Compound  Symmetry  Theory  Result
CsZn2AsH2  Cmcm, no. 63  DFT (r2SCAN)  ⟨V_Bader⟩(Cs) 41.8 Å3; ⟨V_Bader⟩(Zn) 14.7 Å3; ⟨V_Bader⟩(As) 38.6 Å3; ⟨V_Bader⟩(H) 12.4 Å3
Sr2PdCuAl4  Amm2, no. 38  DFT (r2SCAN)  interband ε2 at 3 eV 11; interband ε2 at 5 eV 4.2
Sr2IrBiN  P4/mmm  r2SCAN+rVV10  iridium 5d occupation number per atom 7.7; DOS-weighted average of E − EF over occupied Ir 5d states -2.49 eV; bismuth 6s occupation number per atom 1.8; DOS-weighted average of E − EF over occupied Bi 6s states -10.49 eV; bismuth 6p occupation number per atom 4.4; DOS-weighted average of E − EF over occupied Bi 6p states -1.86 eV
K2LiReO4  I-4  DFT (r2SCAN)  volume per atom 15.6 Å^3/atom
C22H24CuN6O10  P-1, no. 2  r2SCAN+rVV10  average Bader charge of N -1.35 e; average Bader charge of H 0.27 e; average Bader charge of Cu 1.22 e; average Bader charge of C 0.59 e; average Bader charge of O -1.26 e
Cs2BaNb2O7  C2/m  r2SCAN shifted to the HSE06 gap  589 nm index of refraction with vibration direction approximately normal to (100) 2.06; real part of the refractive index for E ∥ b at 589 nm 2.10; n (λ = 589 nm, E at 8° to c) 2.16
LuThPd2  Amm2, no. 38  DFT (r2SCAN)  lutetium electric field gradient (Vzz) -3.06 ×10²¹ V/m²; electric field gradient asymmetry η at the lutetium nucleus 0.74; absolute value of eQV_zz/h at the lutetium nucleus 259 MHz; highest ν_NQR(Lu) 52.2 MHz; thorium electric field gradient (Vzz) -15.1 ×10²¹ V/m²; electric field gradient asymmetry η at the thorium nucleus 0.54
Hf4AuZn3  Pmm2  DFT (r2SCAN)  interband ε2 at 0.5 eV 54; interband ε2 at 0.75 eV 45; interband ε2 at 1 eV 34; interband ε2 at 1.25 eV 24; interband ε2 at 1.5 eV 20; interband ε2 at 2 eV 13
V2Mn3Ga  Cmmm  DFT (r2SCAN)  rigidity modulus 76.7 GPa; elastic modulus (E) 181 GPa; Poisson ratio (ν) 0.18; theoretical density 6.80 g/cm³; K 95.4 GPa; AU 0.77
Pd7SbP2  I4/mmm  DFT (r2SCAN)  heat of formation -0.47 eV per atom
Sr2Au5Ga4  Fmmm, no. 69  DFT (r2SCAN)  absorption cross section per particle volume (C_abs/V) for a small sphere immersed in water, 400 to 700 nm 23 μm²/μm³; absorption cross section per particle volume (C_abs/V) for a small sphere immersed in water, 700 to 1350 nm 4.1 μm²/μm³
C10H4S4  C2221  r2SCAN+rVV10  effective mass of holes in the a direction 1.9 m_0; hole effective mass along c 10 m_0
La4NiGa12  Im-3m, no. 229  DFT (r2SCAN)  lightness (L*) 87; CIELAB a* (+ red, − green) -2; CIE b* 1; CIE 1976 a,b chroma 2
CaPd2Zn9  I41/amd, no. 141  DFT (r2SCAN)  interband ε2 at 3 eV 11; interband ε2 at 5 eV 4.4
BaAu2Al2  C2/c, no. 15  DFT (r2SCAN)  rigidity modulus 21.7 GPa; elastic modulus (E) 58.7 GPa; Poisson ratio (ν) 0.35; theoretical density 7.83 g/cm³; K 65.7 GPa; AU 1.4
W2MoMn3B4  Amm2, no. 38  DFT (r2SCAN)  tungsten electric field gradient (Vzz) -6.58 ×10²¹ V/m²; electric field gradient asymmetry η at the tungsten nucleus 0.26; molybdenum electric field gradient (Vzz) 2.43 ×10²¹ V/m²; electric field gradient asymmetry η at the molybdenum nucleus 0.96; absolute value of eQV_zz/h at the molybdenum nucleus 1.29 MHz; highest ν_NQR(Mo) 0.344 MHz